Calculated properties

(10-10)-oriented HfZr2 surface (P6/mmm), 17.1 Å thin film by r2SCAN+D3(BJ)-ATM → electron work function 3.2 eV
TaPt2Si3 (Pmc21), (010) surface, 9.3 Å film by DFT-HSE06 → electron work function 4.2 eV
(001)-oriented HfTi5Ga6 surface (Immm), 11.9 Å thin film by DFT-r2SCAN → electron work function 4.1 eV
TaRh2Al, (110)-oriented film, approximately 10 Å thick by N12 → electron work function 4.4 eV
(110)-oriented La2RuPd surface (Fm-3m), 5.0 Å thin film by mBEEF → electron work function 2.6 eV
(100)-oriented ScGeSe surface (P4/nmm), 9.2 Å thin film by r2SCAN+rVV10 → electron work function 4.3 eV
(11-20)-oriented IrRh2Pt surface (R-3m), 12.2 Å thin film by DFT (LDA) → electron work function 4.9 eV
(10-10)-oriented Bi2AsTe surface (R-3m), 6.5 Å thin film by DFT-r2SCAN → electron work function 4.4 eV
(0001)-oriented Fe3Al surface (P63/mmc), 10.3 Å thin film by PBEsol+SOC → electron work function 4.9 eV
YRh2PdGa4 (R-3m), (11-20) surface, 10.5 Å film by DFT-r2SCAN → electron work function 4.4 eV
Zr2AuZn (P4/mmm), (110) surface, 6.6 Å film by DFT-PBEsol → electron work function 3.9 eV
(100)-oriented Ni3Ge surface (I4/mmm), 7.2 Å thin film by DFT (LDA) → electron work function 4.9 eV